Calculated properties

1. Li2FeSiO4 (Pmn21): r2SCAN (remark: without scattering by spins) r2SCAN phonon thermal conductivity in the a direction at 300 K from Boltzmann transport theory 13.29 W/m·K, BTE-calculated b-direction phonon thermal conductivity κ$_{ph}$ at 300 K in r2SCAN 7.39 W/m·K, κ$_{L}$,c(300 K) from DFT (r2SCAN) + phonon BTE 8.61 W/m·K, mean κ$_{lat}$ at 300 K with no phonon–isotope scattering (r2SCAN phonon BTE) 9.84 W/m·K, maximum directional lattice thermal conductivity at 300 K from the Boltzmann transport equation with r2SCAN 13.29 W/m·K
2. antifluorite dicalcium silicide: r2SCAN r2SCAN phonon thermal conductivity in the a direction at 300 K from Boltzmann transport theory 8.94 W/m·K, BTE-calculated b-direction phonon thermal conductivity κ$_{ph}$ at 300 K in r2SCAN 8.94 W/m·K, κ$_{L}$,c(300 K) from DFT (r2SCAN) + phonon BTE 8.94 W/m·K, phonon mean-free-path at a normalised accumulated thermal conductivity of 0.5 at 300 K (Peierls–Boltzmann equation, r²SCAN) 38.7 nm, mean κ$_{lat}$ at 300 K with no phonon–isotope scattering (r2SCAN phonon BTE) 9.16 W/m·K, four-phonon (4ph) share of scattering among the phonons responsible for heat transport at 300 K from the Peierls–Boltzmann equation in r2SCAN 5.3 %
3. Cd$_{4}$Ge$_{2}$O$_{7}$(O$_{3}$) (Imm2, #44): r2SCAN r2SCAN phonon thermal conductivity in the a direction at 300 K from Boltzmann transport theory 1.04 W/m·K, BTE-calculated b-direction phonon thermal conductivity κ$_{ph}$ at 300 K in r2SCAN 1.03 W/m·K, κ$_{L}$,c(300 K) from DFT (r2SCAN) + phonon BTE 1.22 W/m·K, phonon mean-free-path at a normalised accumulated thermal conductivity of 0.5 at 300 K (Peierls–Boltzmann equation, r²SCAN) 20.9 nm, mean κ$_{lat}$ at 300 K with no phonon–isotope scattering (r2SCAN phonon BTE) 1.10 W/m·K, four-phonon (4ph) share of scattering among the phonons responsible for heat transport at 300 K from the Peierls–Boltzmann equation in r2SCAN 35.8 %
4. Na$_{2}$Zn$_{3}$F$_{8}$ (sodium zinc fluoride) (C2/m, #12): r2SCAN r2SCAN phonon thermal conductivity in the a direction at 300 K from Boltzmann transport theory 2.02 W/m·K, BTE-calculated b-direction phonon thermal conductivity κ$_{ph}$ at 300 K in r2SCAN 2.60 W/m·K, κ$_{L}$,c(300 K) from DFT (r2SCAN) + phonon BTE 3.07 W/m·K, phonon mean-free-path at a normalised accumulated thermal conductivity of 0.5 at 300 K (Peierls–Boltzmann equation, r²SCAN) 15.4 nm, mean κ$_{lat}$ at 300 K with no phonon–isotope scattering (r2SCAN phonon BTE) 2.50 W/m·K, four-phonon (4ph) share of scattering among the phonons responsible for heat transport at 300 K from the Peierls–Boltzmann equation in r2SCAN 11.0 %
5. Ag2Al2TeS3 (C2): r2SCAN r2SCAN phonon thermal conductivity in the a direction at 300 K from Boltzmann transport theory 0.82 W/m·K, BTE-calculated b-direction phonon thermal conductivity κ$_{ph}$ at 300 K in r2SCAN 0.72 W/m·K, κ$_{L}$,c(300 K) from DFT (r2SCAN) + phonon BTE 0.83 W/m·K, phonon mean-free-path at a normalised accumulated thermal conductivity of 0.5 at 300 K (Peierls–Boltzmann equation, r²SCAN) 9.1 nm, mean κ$_{lat}$ at 300 K with no phonon–isotope scattering (r2SCAN phonon BTE) 0.78 W/m·K, four-phonon (4ph) share of scattering among the phonons responsible for heat transport at 300 K from the Peierls–Boltzmann equation in r2SCAN 23.3 %
6. CsLuCdTe$_{3}$ (cesium lutetium cadmium telluride) (Cmcm, #63): r2SCAN r2SCAN phonon thermal conductivity in the a direction at 300 K from Boltzmann transport theory 1.32 W/m·K, BTE-calculated b-direction phonon thermal conductivity κ$_{ph}$ at 300 K in r2SCAN 0.33 W/m·K, κ$_{L}$,c(300 K) from DFT (r2SCAN) + phonon BTE 0.84 W/m·K, phonon mean-free-path at a normalised accumulated thermal conductivity of 0.5 at 300 K (Peierls–Boltzmann equation, r²SCAN) 11.6 nm, mean κ$_{lat}$ at 300 K with no phonon–isotope scattering (r2SCAN phonon BTE) 0.84 W/m·K, four-phonon (4ph) share of scattering among the phonons responsible for heat transport at 300 K from the Peierls–Boltzmann equation in r2SCAN 16.7 %
7. CuSbS (Pnma, #62): r2SCAN (remark: without scattering by electrons) r2SCAN phonon thermal conductivity in the a direction at 300 K from Boltzmann transport theory 3.58 W/m·K, BTE-calculated b-direction phonon thermal conductivity κ$_{ph}$ at 300 K in r2SCAN 6.17 W/m·K, κ$_{L}$,c(300 K) from DFT (r2SCAN) + phonon BTE 3.29 W/m·K, mean κ$_{lat}$ at 300 K with no phonon–isotope scattering (r2SCAN phonon BTE) 4.37 W/m·K, maximum directional lattice thermal conductivity at 300 K from the Boltzmann transport equation with r2SCAN 6.17 W/m·K
8. Mg$_{3}$CdO$_{4}$ (magnesium cadmium oxide) (Pmn2$_{1}$, #31): r2SCAN r2SCAN phonon thermal conductivity in the a direction at 300 K from Boltzmann transport theory 20.72 W/m·K, BTE-calculated b-direction phonon thermal conductivity κ$_{ph}$ at 300 K in r2SCAN 18.24 W/m·K, κ$_{L}$,c(300 K) from DFT (r2SCAN) + phonon BTE 25.23 W/m·K, phonon mean-free-path at a normalised accumulated thermal conductivity of 0.5 at 300 K (Peierls–Boltzmann equation, r²SCAN) 195.2 nm, mean κ$_{lat}$ at 300 K with no phonon–isotope scattering (r2SCAN phonon BTE) 22.27 W/m·K, four-phonon (4ph) share of scattering among the phonons responsible for heat transport at 300 K from the Peierls–Boltzmann equation in r2SCAN 5.6 %
9. defect chalcopyrite zinc gallium sulfide: r2SCAN r2SCAN phonon thermal conductivity in the a direction at 300 K from Boltzmann transport theory 13.72 W/m·K, BTE-calculated b-direction phonon thermal conductivity κ$_{ph}$ at 300 K in r2SCAN 13.72 W/m·K, κ$_{L}$,c(300 K) from DFT (r2SCAN) + phonon BTE 18.26 W/m·K, phonon mean-free-path at a normalised accumulated thermal conductivity of 0.5 at 300 K (Peierls–Boltzmann equation, r²SCAN) 179.1 nm, mean κ$_{lat}$ at 300 K with no phonon–isotope scattering (r2SCAN phonon BTE) 15.75 W/m·K, four-phonon (4ph) share of scattering among the phonons responsible for heat transport at 300 K from the Peierls–Boltzmann equation in r2SCAN 7.4 %
10. BeSiSb$_{2}$ (I$\bar{4}$2d, #122): r2SCAN+rVV10 r2SCAN phonon thermal conductivity in the a direction at 300 K from Boltzmann transport theory 82.12 W/m·K, BTE-calculated b-direction phonon thermal conductivity κ$_{ph}$ at 300 K in r2SCAN 82.12 W/m·K, κ$_{L}$,c(300 K) from DFT (r2SCAN) + phonon BTE 76.96 W/m·K, phonon mean-free-path at a normalised accumulated thermal conductivity of 0.5 at 300 K (Peierls–Boltzmann equation, r²SCAN) 310.9 nm, mean κ$_{lat}$ at 300 K with no phonon–isotope scattering (r2SCAN phonon BTE) 89.71 W/m·K, four-phonon (4ph) share of scattering among the phonons responsible for heat transport at 300 K from the Peierls–Boltzmann equation in r2SCAN 18.4 %
11. CdZnGe$_{2}$As$_{4}$ (I$\bar{4}$, #82): r2SCAN+rVV10 r2SCAN phonon thermal conductivity in the a direction at 300 K from Boltzmann transport theory 9.98 W/m·K, BTE-calculated b-direction phonon thermal conductivity κ$_{ph}$ at 300 K in r2SCAN 9.98 W/m·K, κ$_{L}$,c(300 K) from DFT (r2SCAN) + phonon BTE 10.14 W/m·K, phonon mean-free-path at a normalised accumulated thermal conductivity of 0.5 at 300 K (Peierls–Boltzmann equation, r²SCAN) 228.7 nm, mean κ$_{lat}$ at 300 K with no phonon–isotope scattering (r2SCAN phonon BTE) 10.20 W/m·K, four-phonon (4ph) share of scattering among the phonons responsible for heat transport at 300 K from the Peierls–Boltzmann equation in r2SCAN 10.6 %
12. K2LiAlAs2 (Ibam): r2SCAN+rVV10 r2SCAN phonon thermal conductivity in the a direction at 300 K from Boltzmann transport theory 3.94 W/m·K, BTE-calculated b-direction phonon thermal conductivity κ$_{ph}$ at 300 K in r2SCAN 1.79 W/m·K, κ$_{L}$,c(300 K) from DFT (r2SCAN) + phonon BTE 5.13 W/m·K, phonon mean-free-path at a normalised accumulated thermal conductivity of 0.5 at 300 K (Peierls–Boltzmann equation, r²SCAN) 22.2 nm, mean κ$_{lat}$ at 300 K with no phonon–isotope scattering (r2SCAN phonon BTE) 3.68 W/m·K, four-phonon (4ph) share of scattering among the phonons responsible for heat transport at 300 K from the Peierls–Boltzmann equation in r2SCAN 11.0 %
13. SrBPO$_{5}$ (strontium borophosphate) (P3$_{1}$21, #152): r2SCAN r2SCAN phonon thermal conductivity in the a direction at 300 K from Boltzmann transport theory 0.98 W/m·K, BTE-calculated b-direction phonon thermal conductivity κ$_{ph}$ at 300 K in r2SCAN 0.98 W/m·K, κ$_{L}$,c(300 K) from DFT (r2SCAN) + phonon BTE 3.31 W/m·K, phonon mean-free-path at a normalised accumulated thermal conductivity of 0.5 at 300 K (Peierls–Boltzmann equation, r²SCAN) 2.5 nm, mean κ$_{lat}$ at 300 K with no phonon–isotope scattering (r2SCAN phonon BTE) 1.79 W/m·K, four-phonon (4ph) share of scattering among the phonons responsible for heat transport at 300 K from the Peierls–Boltzmann equation in r2SCAN 20.1 %
14. InAl$_{2}$N$_{3}$ (indium aluminum nitride) (Cmc2$_{1}$, #36): r2SCAN r2SCAN phonon thermal conductivity in the a direction at 300 K from Boltzmann transport theory 60.91 W/m·K, BTE-calculated b-direction phonon thermal conductivity κ$_{ph}$ at 300 K in r2SCAN 65.37 W/m·K, κ$_{L}$,c(300 K) from DFT (r2SCAN) + phonon BTE 64.87 W/m·K, phonon mean-free-path at a normalised accumulated thermal conductivity of 0.5 at 300 K (Peierls–Boltzmann equation, r²SCAN) 784.2 nm, mean κ$_{lat}$ at 300 K with no phonon–isotope scattering (r2SCAN phonon BTE) 63.91 W/m·K, four-phonon (4ph) share of scattering among the phonons responsible for heat transport at 300 K from the Peierls–Boltzmann equation in r2SCAN 3.0 %
15. Sr$_{6}$HfO$_{8}$ (strontium hafnium oxide) (Fm$\bar{3}$m, #225): r2SCAN r2SCAN phonon thermal conductivity in the a direction at 300 K from Boltzmann transport theory 4.83 W/m·K, BTE-calculated b-direction phonon thermal conductivity κ$_{ph}$ at 300 K in r2SCAN 4.83 W/m·K, κ$_{L}$,c(300 K) from DFT (r2SCAN) + phonon BTE 4.83 W/m·K, phonon mean-free-path at a normalised accumulated thermal conductivity of 0.5 at 300 K (Peierls–Boltzmann equation, r²SCAN) 44.1 nm, mean κ$_{lat}$ at 300 K with no phonon–isotope scattering (r2SCAN phonon BTE) 4.85 W/m·K, four-phonon (4ph) share of scattering among the phonons responsible for heat transport at 300 K from the Peierls–Boltzmann equation in r2SCAN 4.7 %
16. ZnSiSb$_{2}$ (I$\bar{4}$2d, #122): r2SCAN+rVV10 r2SCAN phonon thermal conductivity in the a direction at 300 K from Boltzmann transport theory 21.71 W/m·K, BTE-calculated b-direction phonon thermal conductivity κ$_{ph}$ at 300 K in r2SCAN 21.71 W/m·K, κ$_{L}$,c(300 K) from DFT (r2SCAN) + phonon BTE 20.55 W/m·K, phonon mean-free-path at a normalised accumulated thermal conductivity of 0.5 at 300 K (Peierls–Boltzmann equation, r²SCAN) 441.1 nm, mean κ$_{lat}$ at 300 K with no phonon–isotope scattering (r2SCAN phonon BTE) 21.87 W/m·K, four-phonon (4ph) share of scattering among the phonons responsible for heat transport at 300 K from the Peierls–Boltzmann equation in r2SCAN 15.2 %
17. Sb2TeBr (R-3m): r2SCAN+rVV10 r2SCAN phonon thermal conductivity in the a direction at 300 K from Boltzmann transport theory 2.86 W/m·K, BTE-calculated b-direction phonon thermal conductivity κ$_{ph}$ at 300 K in r2SCAN 2.86 W/m·K, κ$_{L}$,c(300 K) from DFT (r2SCAN) + phonon BTE 0.41 W/m·K, phonon mean-free-path at a normalised accumulated thermal conductivity of 0.5 at 300 K (Peierls–Boltzmann equation, r²SCAN) 15.2 nm, mean κ$_{lat}$ at 300 K with no phonon–isotope scattering (r2SCAN phonon BTE) 2.06 W/m·K, four-phonon (4ph) share of scattering among the phonons responsible for heat transport at 300 K from the Peierls–Boltzmann equation in r2SCAN 13.0 %
18. rock-salt BaTe (Fm-3m): r2SCAN r2SCAN phonon thermal conductivity in the a direction at 300 K from Boltzmann transport theory 8.36 W/m·K, BTE-calculated b-direction phonon thermal conductivity κ$_{ph}$ at 300 K in r2SCAN 8.36 W/m·K, κ$_{L}$,c(300 K) from DFT (r2SCAN) + phonon BTE 8.36 W/m·K, phonon mean-free-path at a normalised accumulated thermal conductivity of 0.5 at 300 K (Peierls–Boltzmann equation, r²SCAN) 38.3 nm, mean κ$_{lat}$ at 300 K with no phonon–isotope scattering (r2SCAN phonon BTE) 8.58 W/m·K, proportion of the scattering of heat-conducting phonons due to four-phonon processes at 300 K with the r²SCAN meta-GGA 21.7 %
19. Sb$_{2}$Te$_{2}$S (R$\bar{3}$m, #166): r2SCAN+rVV10 r2SCAN phonon thermal conductivity in the a direction at 300 K from Boltzmann transport theory 2.08 W/m·K, BTE-calculated b-direction phonon thermal conductivity κ$_{ph}$ at 300 K in r2SCAN 2.08 W/m·K, κ$_{L}$,c(300 K) from DFT (r2SCAN) + phonon BTE 0.55 W/m·K, phonon mean-free-path at a normalised accumulated thermal conductivity of 0.5 at 300 K (Peierls–Boltzmann equation, r²SCAN) 15.5 nm, four-phonon (4ph) share of scattering among the phonons responsible for heat transport at 300 K from the Peierls–Boltzmann equation in r2SCAN 14.0 %, maximum directional lattice thermal conductivity at 300 K from the Boltzmann transport equation with r2SCAN 2.08 W/m·K
20. AgGa2AsSe2 (I-4m2): r2SCAN+rVV10 r2SCAN phonon thermal conductivity in the a direction at 300 K from Boltzmann transport theory 2.23 W/m·K, BTE-calculated b-direction phonon thermal conductivity κ$_{ph}$ at 300 K in r2SCAN 2.23 W/m·K, κ$_{L}$,c(300 K) from DFT (r2SCAN) + phonon BTE 0.77 W/m·K, phonon mean-free-path at a normalised accumulated thermal conductivity of 0.5 at 300 K (Peierls–Boltzmann equation, r²SCAN) 9.7 nm, mean κ$_{lat}$ at 300 K with no phonon–isotope scattering (r2SCAN phonon BTE) 1.76 W/m·K, four-phonon (4ph) share of scattering among the phonons responsible for heat transport at 300 K from the Peierls–Boltzmann equation in r2SCAN 25.8 %
21. Cs2GeTe4 (Pnma): r2SCAN r2SCAN phonon thermal conductivity in the a direction at 300 K from Boltzmann transport theory 0.23 W/m·K, BTE-calculated b-direction phonon thermal conductivity κ$_{ph}$ at 300 K in r2SCAN 0.47 W/m·K, κ$_{L}$,c(300 K) from DFT (r2SCAN) + phonon BTE 0.31 W/m·K, phonon mean-free-path at a normalised accumulated thermal conductivity of 0.5 at 300 K (Peierls–Boltzmann equation, r²SCAN) 9.0 nm, mean κ$_{lat}$ at 300 K with no phonon–isotope scattering (r2SCAN phonon BTE) 0.34 W/m·K, four-phonon (4ph) share of scattering among the phonons responsible for heat transport at 300 K from the Peierls–Boltzmann equation in r2SCAN 11.1 %
22. Cu$_{3}$Ga$_{3}$Te$_{4}$Se$_{2}$ (C2, #5): r2SCAN+rVV10 r2SCAN phonon thermal conductivity in the a direction at 300 K from Boltzmann transport theory 7.34 W/m·K, BTE-calculated b-direction phonon thermal conductivity κ$_{ph}$ at 300 K in r2SCAN 7.58 W/m·K, κ$_{L}$,c(300 K) from DFT (r2SCAN) + phonon BTE 7.54 W/m·K, phonon mean-free-path at a normalised accumulated thermal conductivity of 0.5 at 300 K (Peierls–Boltzmann equation, r²SCAN) 150.0 nm, mean κ$_{lat}$ at 300 K with no phonon–isotope scattering (r2SCAN phonon BTE) 7.58 W/m·K, four-phonon (4ph) share of scattering among the phonons responsible for heat transport at 300 K from the Peierls–Boltzmann equation in r2SCAN 13.9 %
23. MgCdGe2P4 (I-4): r2SCAN r2SCAN phonon thermal conductivity in the a direction at 300 K from Boltzmann transport theory 13.89 W/m·K, BTE-calculated b-direction phonon thermal conductivity κ$_{ph}$ at 300 K in r2SCAN 13.89 W/m·K, κ$_{L}$,c(300 K) from DFT (r2SCAN) + phonon BTE 13.05 W/m·K, phonon mean-free-path at a normalised accumulated thermal conductivity of 0.5 at 300 K (Peierls–Boltzmann equation, r²SCAN) 300.9 nm, mean κ$_{lat}$ at 300 K with no phonon–isotope scattering (r2SCAN phonon BTE) 14.26 W/m·K, four-phonon (4ph) share of scattering among the phonons responsible for heat transport at 300 K from the Peierls–Boltzmann equation in r2SCAN 8.5 %
24. rhombohedral diantimony tritelluride: r2SCAN+rVV10 r2SCAN phonon thermal conductivity in the a direction at 300 K from Boltzmann transport theory 2.05 W/m·K, BTE-calculated b-direction phonon thermal conductivity κ$_{ph}$ at 300 K in r2SCAN 2.05 W/m·K, κ$_{L}$,c(300 K) from DFT (r2SCAN) + phonon BTE 0.72 W/m·K, phonon mean-free-path at a normalised accumulated thermal conductivity of 0.5 at 300 K (Peierls–Boltzmann equation, r²SCAN) 14.9 nm, mean κ$_{lat}$ at 300 K with no phonon–isotope scattering (r2SCAN phonon BTE) 1.61 W/m·K, four-phonon (4ph) share of scattering among the phonons responsible for heat transport at 300 K from the Peierls–Boltzmann equation in r2SCAN 9.3 % [lab value: thermal conductivity = 4 W/(m K) (in the basal plane, bulk, approximate), thermal conductivity = 1.6 W/(m K) (single crystal, 2.1e+20 carriers per cm³, along c, 300 K, p-type)]